First-principles data

DFT-PBEsol predicts that Ga2AlBSb4 [R3m] has a formation energy of 0.13 eV per atom. DFT-PBEsol predicts that NdMnO3 [Pm-3m] (remark: not the ground state) has a formation energy of -2.58 eV per atom. DFT (r2SCAN) gives CsInCl2 [Cmcm] a formation energy of -1.54 eV per atom. DFT-PBEsol gives Si3Ge5 [P3m1] a formation energy of 0.02 eV per atom. MACE-MPA-0 (machine-learned potential) predicts that RuFe2Pd [P4/mmm] (remark: not the ground state) has a formation energy of 0.13 eV per atom. DFT (r2SCAN) predicts that Ta3Si5 [P4/mmm] has a formation energy of 0.17 eV per atom. DFT-PBEsol gives Ca2TiGeO6 [R3] (remark: doubtful: it includes the strain energy of another functional's geometry) a formation energy of -2.74 eV per atom. MACE-MPA-0 (machine-learned potential) predicts that Ba2TiTaO6 [P4/mmm] has a formation energy of -3.15 eV per atom. DFT-PBE gives Ni2NBr [P3m1] a formation energy of 0.25 eV per atom. DFT-PBE predicts that Ta2WVP4 [P3m1] (remark: doubtful: it includes the strain energy of another functional's geometry) has a formation energy of -0.82 eV per atom. LAK gives a sheet of WSeTe a formation energy of -0.19 eV per atom. DFT-PBEsol gives NiFe [P-6m2] (remark: doubtful) a formation energy of 0.01 eV per atom. PBEsol+D3(BJ) gives Ag4OS [P-43m] a formation energy of 0.10 eV per atom. rSCAN predicts that In2GaAs2Sb [Cm] (remark: doubtful: it includes the strain energy of another functional's geometry) has a formation energy of -0.32 eV per atom. DFT (LDA) predicts that GeSb2Se4 [R3m] (remark: doubtful: it includes the strain energy of another functional's geometry) has a formation energy of -0.22 eV per atom. PBE+D3(BJ) gives ordered TaW0.5Mo0.5S4 [Pmm2] a formation energy of -1.06 eV per atom.